{"formula": "Ti₂IrNiSi₂", "sg": "P2₁/m, no. 11", "case": "+1.5% uniaxial strain along [001], other dimensions held", "xc": "PBE", "mean NN distance [Å]": 2.450, "minimum distance from Si to its nearest neighbors [Å]": 2.320, "longest Si bond length in the first coordination shell [Å]": 2.704}
{"formula": "HfN", "sg": "Fm-3m, no. 225", "case": "on the lattice of TiN", "xc": "PBEsol", "mean NN distance [Å]": 2.105, "Hf-site bond length averaged over the 6 nearest neighbours [Å]": 2.105}
{"formula": "ordered InSe₀.₇₅S₀.₂₅", "sg": "P3m1, no. 156", "case": "+2% biaxial strain in the (0001) plane, other dimensions held", "xc": "PBE+D3(BJ)", "mean NN distance [Å]": 2.645, "minimum distance from Se to its nearest neighbors [Å]": 2.665, "longest Se bond length in the first coordination shell [Å]": 2.668}
{"formula": "SiO₂", "sg": "I4/mmm, no. 139", "case": "-3% uniaxial strain along [100], other dimensions held", "xc": "r2SCAN", "mean NN distance [Å]": 1.596, "minimum distance from Si to its nearest neighbors [Å]": 1.593, "longest Si bond length in the first coordination shell [Å]": 1.603}
{"formula": "PbSrHf₂O₆", "sg": "Pmm2, no. 25", "case": "+1.5% shear strain between [010] and [100]", "xc": "PBE", "mean NN distance [Å]": 2.166, "minimum distance from Pb to its nearest neighbors [Å]": 2.538, "longest Pb bond length in the first coordination shell [Å]": 2.571}
{"formula": "ordered Ta₀.₈Nb₀.₂N", "sg": "Amm2, no. 38", "case": "-3% biaxial strain in the (001) plane, other dimensions held", "xc": "PBEsol", "mean NN distance [Å]": 2.163, "minimum distance from Nb to its nearest neighbors [Å]": 2.167, "longest Nb bond length in the first coordination shell [Å]": 2.197}
{"formula": "Ba₃Si₆N₂O₁₂", "sg": "P-3, no. 147", "case": "+2% uniaxial strain along [1-100], other dimensions held", "xc": "r2SCAN", "mean NN distance [Å]": 1.774, "minimum distance from Si to its nearest neighbors [Å]": 1.590, "longest Si bond length in the first coordination shell [Å]": 1.747}
{"formula": "Pt₃In", "sg": "Pm-3m, no. 221", "case": "on the lattice of Cd3In", "xc": "PBE", "mean NN distance [Å]": 3.235, "Pt-site bond length averaged over the 12 nearest neighbours [Å]": 3.235}
{"formula": "Ba₂TiRuO₆", "sg": "P4/mmm, no. 123", "case": "on the lattice of Sr2TiRuO6", "xc": "PBE", "mean NN distance [Å]": 2.125, "Ba-site bond length averaged over the 12 nearest neighbours [Å]": 2.788}
{"formula": "Mn₃Fe₂Ni₅", "sg": "P4/mmm, no. 123", "case": "+1.5% biaxial strain in the (001) plane, other dimensions held", "xc": "PBE", "mean NN distance [Å]": 2.525, "minimum distance from Ni to its nearest neighbors [Å]": 2.476, "longest Ni bond length in the first coordination shell [Å]": 3.021}
{"formula": "KLaTi₂O₆", "sg": "P4/mmm, no. 123", "case": "+3.6% shear strain between [100] and [001]", "xc": "PBEsol", "mean NN distance [Å]": 2.082, "minimum distance from La to its nearest neighbors [Å]": 2.617, "longest La bond length in the first coordination shell [Å]": 2.748}
{"formula": "ordered Sn₀.₂₅Ge₀.₆₂₅Si₀.₁₂₅", "sg": "P3m1, no. 156", "case": "+1.2% shear strain between [0001] and [11-20]", "xc": "r2SCAN", "mean NN distance [Å]": 2.505, "minimum distance from Si to its nearest neighbors [Å]": 2.494, "longest Si bond length in the first coordination shell [Å]": 2.612}